rutile GeO₂ (P4₂/mnm), Nb at the Ge position, M_tot = 0 μ_B at q = +1, M_tot = 1 μ_B at q = 0
functional: HISS
ΔQ in the one-dimensional configuration coordinate diagram (+1/0): 1.06 amu^½ Å
max. atomic displacement, +1/0: 0.07 angstrom

AlN(0001) with 3/4 ML of F (1 ML = one per top-layer Al atom), Si atom (bonded to 4 H) of intact adsorbed SiH4, adsorbed at an areal density of 1.00/nm²
functional: PBEsol ΔSCF on r2SCAN+rVV10 geometries
remark: its lab check passed, but had no case like this; the slab has an unscreened polarization field; the slab's own field lowers the top's lines by roughly 0.55 eV against the substrate's; a bond of the surface opens
binding energy E_b of the silicon 2p3/2 level with respect to the vacuum level of the surface without adsorbates (calibrated to one measured line): 107.00 eV

a free-standing (101) film of 6 cation layers cut from anatase (I41/amd) TiO2, 2×1 cell, bare, doped with 2 La for Ti and 1 O vacancy per 39 Å² cell, dopants in the second cation layer
functional: r2SCAN+rVV10
remark: not checked against measurements
mean doping-induced bond-vector change in cation layer 1 from the dopant-side face: 0.15 angstrom
mean doping-induced bond-vector change in cation layer 2 from the dopant-side face: 1.15 angstrom
mean doping-induced bond-vector change in cation layer 3 from the dopant-side face: 0.27 angstrom
mean doping-induced bond-vector change in cation layer 4 from the dopant-side face: 0.07 angstrom
mean doping-induced bond-vector change in cation layer 5 from the dopant-side face: 0.03 angstrom
mean doping-induced bond-vector change in cation layer 6 from the dopant-side face: 0.01 angstrom

gaseous Rh(OAc), name: (acetato)rhodium
functional: G0W0@ωB97X-D3(BJ)//ωB97X-D3(BJ)
remark: not checked against measurements
vertical ionization energy from occupied level 1 (counted from the HOMO, degenerate levels as one): 8.7 eV
vertical ionization energy from occupied level 2 (counted from the HOMO, degenerate levels as one): 9.0 eV
vertical ionization energy from occupied level 3 (counted from the HOMO, degenerate levels as one): 9.6 eV
vertical ionization energy from occupied level 4 (counted from the HOMO, degenerate levels as one): 9.9 eV
vertical ionization energy from occupied level 5 (counted from the HOMO, degenerate levels as one): 10.3 eV
vertical ionization energy from occupied level 6 (counted from the HOMO, degenerate levels as one): 10.3 eV

Co at the Mo(110)/TiN(111) coincidence interface with N-terminated TiN, 0.98 nm² of interface per solute atom, surface cell ratio 14:13, relative rotation 0.8°, residual TiN strain 0.2% / -2.7%
functional: DFT (PBEsol)
remark: the same calculation in r2SCAN missed its lab check; an idealized interface, with no sites tried inside the TiN; the fracture surfaces are metastable
change in Griffith work of interfacial separation per solute atom (Rice-Wang, negative if embrittling), solute on the molybdenum fracture surface: -0.65 eV

fluorinated monoclinic ZrO2(-111), with 18.0 F per nm², ligand transfer F* + SnCl4 → Cl* + SnFCl3, which hands Cl to a top Zr atom (originally bonded to 5 F and 3 O), 1.33 nm² cell
functional: r2SCAN+rVV10
remark: the ligand ends on another atom; the starting site has a lower form; the surface is metastable, as it has a lower form
zero-point correction to ΔE_r, non-interacting reactants to non-interacting products: -0.01 eV

H-terminated Ge(111) (one H per surface Ge atom), etch step (*Ge)SiH(OH)2 + HF(g) + H2O(g) → *GeH + H2O(g) + SiHF(OH)2(g) (HF breaking the last Si-Ge back bond, with H2O as the proton's relay), A_cell = 1.25 nm²
functional: HSE06-D3(BJ)//r2SCAN+rVV10
remark: not checked against measurements
pre-reaction coadsorption energy of the two molecules (negative values indicate binding): -1.07 eV
overall reaction energy (isolated reactants to isolated products): -0.99 eV
relative energy of the adsorbed product state (separated reactants = 0): -1.69 eV
ΔE for desorbing both volatile reaction products: 0.70 eV

W_3 adsorbed on the (2×1) O/Mo(110) surface with 0.50 ML O in triply coordinated sites, energetically lowest form found, including reactive binding to the surface
functional: RPBE
remark: the same calculation in r2SCAN+rVV10 missed its lab check; it reacts with the surface, and a lower structure may well be missing
cluster binding energy per atom vs. separated adatoms on the surface (positive = bound): 1.30 eV
per-atom energy with the bulk metal as zero: 0.92 eV
energy released per atom on forming the adsorbed cluster from free gas-phase atoms (positive if exothermic): 6.74 eV